First-principles data

## DyTl (Pm$\bar{3}$m, cubic)
RPA on RPBE's orbitals, for r²SCAN's lowest face results
surface energy by the RPA: 1.04 J/m²

## LiNi$_{2}$Ga (I4/mmm, tetragonal)
RPA on RPBE's orbitals, for r²SCAN's lowest face results
surface energy by the RPA: 1.56 J/m²

## Ti$_{3}$C$_{2}$N (Immm, orthorhombic)
RPA on RPBE's orbitals, for r²SCAN's lowest face results
surface energy by the RPA: 1.86 J/m²

## La$_{3}$GaO (Pm$\bar{3}$m, cubic)
RPA on RPBE's orbitals, for r²SCAN+rVV10's lowest face results
surface energy by the RPA: 1.04 J/m²

## AuScO$_{2}$ (R$\bar{3}$m, rhombohedral)
RPA on RPBE's orbitals, for r²SCAN's lowest face results
surface energy by the RPA: 0.94 J/m²

## Ni2CuIn (I4/mmm)
RPA on RPBE's orbitals, for r²SCAN's lowest face results
surface energy by the RPA: 1.62 J/m²

## zinc-blende gallium antimonide (F$\bar{4}$3m, cubic)
RPA on RPBE's orbitals, for r²SCAN+rVV10's lowest face results
surface energy by the RPA: 0.70 J/m²

## LiNi2Sn (Fm-3m)
RPA on RPBE's orbitals, for r²SCAN's lowest face results
surface energy by the RPA: 1.28 J/m²

## γ-CuTi-type ZrAg
RPA on RPBE's orbitals, for r²SCAN's lowest face results
surface energy by the RPA: 1.52 J/m²

## α-diplatinum silicide
RPA on RPBE's orbitals, for r²SCAN's lowest face results
surface energy by the RPA: 1.65 J/m²

## Zr3NbO (Pm-3m)
RPA on RPBE's orbitals, for r²SCAN+rVV10's lowest face results
surface energy by the RPA: 1.92 J/m²

## B3 magnesium selenide
RPA on RPBE's orbitals, for r²SCAN+rVV10's lowest face results
surface energy by the RPA: 0.60 J/m²

## cubic perovskite SrNbO3 (Pm-3m)
RPA on RPBE's orbitals, for r²SCAN+rVV10's lowest face results
surface energy by the RPA: 1.40 J/m²

## magnesium zirconate (MgZrO$_{3}$) (R$\bar{3}$, rhombohedral)
RPA on RPBE's orbitals, for r²SCAN's lowest face results
surface energy by the RPA: 1.08 J/m²

## TiPt$_{2}$ (Immm, orthorhombic)
RPA on RPBE's orbitals, for r²SCAN's lowest face results
surface energy by the RPA: 2.09 J/m²

## Hf$_{2}$B$_{3}$ (Cmcm, orthorhombic)
RPA on RPBE's orbitals, for r²SCAN+rVV10's lowest face results
surface energy by the RPA: 2.48 J/m²

## ScTi$_{3}$O (Pm$\bar{3}$m, cubic)
RPA on RPBE's orbitals, for r²SCAN's lowest face results
surface energy by the RPA: 1.50 J/m²

## NiIr2 (Immm)
RPA on RPBE's orbitals, for r²SCAN's lowest face results
surface energy by the RPA: 2.57 J/m²

## CrB-type yttrium monosilicide
RPA on RPBE's orbitals, for r²SCAN's lowest face results
surface energy by the RPA: 1.31 J/m²

## α-MoSi2 (I4/mmm)
RPA on RPBE's orbitals, for r²SCAN's lowest face results
surface energy by the RPA: 2.57 J/m²

## MoCrAl$_{2}$B$_{2}$ (Amm2, orthorhombic)
RPA on RPBE's orbitals, for r²SCAN's lowest face results
surface energy by the RPA: 1.83 J/m²

## Sc$_{2}$BiO (P4/nmm, tetragonal)
RPA on RPBE's orbitals, for r²SCAN+rVV10's lowest face results
surface energy by the RPA: 0.66 J/m²

## YZrSn (P4/nmm, tetragonal)
RPA on RPBE's orbitals, for PBEsol's lowest face results
surface energy by the RPA: 0.91 J/m²

## LaNi$_{2}$Ga$_{3}$ (P6/mmm, hexagonal)
RPA on RPBE's orbitals, for r²SCAN's lowest face results
surface energy by the RPA: 1.36 J/m²

## strontium hexaboride (SrB$_{6}$) (Pm$\bar{3}$m, cubic)
RPA on RPBE's orbitals, for r²SCAN's lowest face results
surface energy by the RPA: 2.22 J/m²

## ErSiH (Cmcm, orthorhombic)
RPA on RPBE's orbitals, for r²SCAN's lowest face results
surface energy by the RPA: 1.19 J/m²

## NiGaSn (F-43m)
RPA on RPBE's orbitals, for r²SCAN's lowest face results
surface energy by the RPA: 1.27 J/m²

## ScCu$_{4}$Al (Cmmm, orthorhombic)
RPA on RPBE's orbitals, for r²SCAN's lowest face results
surface energy by the RPA: 1.74 J/m²

## Sr$_{2}$IrAl (R3m, rhombohedral)
RPA on RPBE's orbitals, for r²SCAN's lowest face results
surface energy by the RPA: 0.33 J/m²

## PrAg2Al3 (P6/mmm, no. 191)
RPA on RPBE's orbitals, for r²SCAN's lowest face results
surface energy by the RPA: 1.33 J/m²

## ditungsten nitride (W$_{2}$N) (P6$_{3}$/mmc, hexagonal)
RPA on RPBE's orbitals, for r²SCAN+rVV10's lowest face results
surface energy by the RPA: 2.81 J/m²

## Sc$_{3}$SnC (Pm$\bar{3}$m, cubic)
RPA on RPBE's orbitals, for r²SCAN+rVV10's lowest face results
surface energy by the RPA: 1.51 J/m²